| Compound | Case | Theory | Remark | Barrier for the wall to step through the defect (easier direction) [eV] | Barrier for the wall to step through the defect (harder direction) [eV] | Highest overall climb for the wall to pass the defect (easier direction) [eV] | Highest overall climb for the wall to pass the defect (harder direction) [eV] |
|---|---|---|---|---|---|---|---|
| a proton bound to O at the 180° domain wall on (110) in tetragonal PbTiO3 | with a and b clamped to SrTiO3, charge +1, defect at (0.5, 0.5, 0) of the non-polar parent's cell, one defect per 91 Å² of wall | r2SCAN+rVV10 | not checked against measurements; uncorrected for its images' field, which can attract the wall | 0.045 | 0.047 | 0.515 | 0.516 |
| interstitial proton attached to O at the 180° domain wall lying in the (110) plane of the polar o-phase (Pca2₁) of Hf₀.₅Zr₀.₅O₂ | tetragonal pattern reversed, polar layers in register, cations ordered in planes alternating along c, charge +1, defect at (0.25, 0.75, 0.25) of the non-polar parent cell, 3-fold O site, one defect per 74 Å² of wall, wall moving with O crossing the cation plane | r2SCAN+rVV10 | not checked against measurements; depends on the cell's width; uncorrected for its images' field, which can attract the wall | 0.172 | 0.261 | 0.393 | 0.393 |